DFT results

- CoC6N6H3 (space group P-31m): an NMR calculation (GIPAW in r2SCAN-L, calibrated on measured shifts) site-averaged ¹³C isotropic shift 139.4 ppm